We ran PBEsol on LuFeSi [Pnma] and found that its bulk modulus B is 141 GPa.

We ran PBEsol on Co3Ni5 [P4/mmm, tetragonal] and found that its bulk modulus B is 236 GPa.

We ran PET-OMat-S (machine-learned potential) on LaRu12 [I4/mmm, tetragonal] and found that its bulk modulus B is 169 GPa.

When FrAg2CuS2 [C2/m] is calculated with PET-MAD-S 1.6 (machine-learned potential) (remark: doubtful: it relaxed to a cell whose proportions differ from the given one's by over 8%), the bulk modulus B is 12 GPa.

When NiAg4 [Immm] is calculated with r²SCAN, the bulk modulus B is 118 GPa.

We ran r2SCAN+rVV10 on SnHfSSe3 [Pm, monoclinic] and found that its bulk modulus B is 32 GPa.

When B3Al5Sb7As [R3m, rhombohedral] is calculated with PET-MAD-S 1.6+D3(BJ) (machine-learned potential), the bulk modulus B is 67 GPa.

We ran MACE-MPA-0 (machine-learned potential) on CoNi2Ge4 [C2/m, monoclinic] and found that its bulk modulus B is 111 GPa.

When La4AgPdSn8 [Cm, monoclinic] is calculated with MACE-MPA-0 (machine-learned potential), the bulk modulus B is 61 GPa.

We ran r²SCAN on Co4MgIn3 [P4/mmm] and found that its bulk modulus B is 139 GPa.

We ran SevenNet-0 (machine-learned potential) on Ba2RuMgN [P4/mmm, tetragonal] and found that its bulk modulus B is 45 GPa.

When Ti3Re4Si [Pmmm, orthorhombic] is calculated with PET-OMat-S (machine-learned potential), the bulk modulus B is 236 GPa.

When Ti3Co3GeSi2 [P-6, hexagonal] is calculated with SevenNet-0 (machine-learned potential), the bulk modulus B is 167 GPa.

When MnAl2GeO6 [R3] is calculated with PBEsol, the bulk modulus B is 211 GPa.

When MgFePd6 [Cmmm, orthorhombic] is calculated with PET-OMat-S (machine-learned potential), the bulk modulus B is 132 GPa.

Experiment gives InN (Fm-3m) a bulk modulus of 170 GPa (rocksalt). When rock-salt InN [Fm-3m] is calculated with PBEsol, the bulk modulus B is 179 GPa.